| Crystal | System | Functional | Remark | Result |
|---|---|---|---|---|
| a-InGaO (In:Ga = 3:1) | O atom (bonded to 2 In and 1 Ga; to 3 In and 1 Ga without the defect; 3.39 Å from the defect) at interstitial H (charge +1; as a hydroxyl; nearest metals Ga at 2.4 Å, In at 2.6 Å, In at 2.7 Å, In at 2.8 Å and In at 3.1 Å) | r²SCAN | such values missed their lab check; a learned potential made the glass | ¹⁷O quadrupolar coupling constant C_Q 3.14 MHz; quadrupolar asymmetry 0.31 |
| bare monoclinic HfO2(-111) | O atom (bonded to C, and to Hf of the surface) of intact adsorbed EtCOOH, coverage 0.76 per nm² | r2SCAN+rVV10 | at best metastable, as a reacted form is lower; a bond of the surface opens | interatomic distance between bonded O and C atoms 1.33 Å; distance from adsorbate O to the bonded surface Hf atom 2.03 Å; z coordinate relative to the highest non-hydrogen atom of the slab without adsorbate 0.7 Å |
| GaN(0001) with OH (θ = 3/4) and H<sub>2</sub>O (θ = 1/4) coadsorbed on separate top-layer Ga atoms | Mo atom (in F6Mo; bonded to 6 F, and to O of the surface) of reacted MoF6 (turned into F6MoO (with O from the slab, on Ga)), adsorbate coverage of 0.95 per nm² | r2SCAN on r2SCAN+rVV10 geometries | the slab has an unscreened polarization field; the surface is metastable, as it has a lower form; other products may be lower; less sure, as electrons probably drifted into a level that the hole pulls down | atoms-in-molecules (AIM) charge on Mo with the core vacancy present and its charge counted 2.74 e; extra electrons in the adsorbate's Bader volumes with the core hole relative to the ground state (overestimate of charge transfer) 0.65 |
| pristine Pt(111) surface | reaction Cu(acac)2 → Cu(acac)* + acac* (dissociative adsorption), A = 1.07 nm² per surface cell | r2SCAN+rVV10 | crowded by its periodic images; its electronic state is in doubt; the saddle covers only a later part of the step | ΔZPE‡ (transition state minus adsorbed state) -0.03 eV; zero-point vibrational energy (ZPVE) correction to the TS energy, relative to the separated reactants -0.05 eV |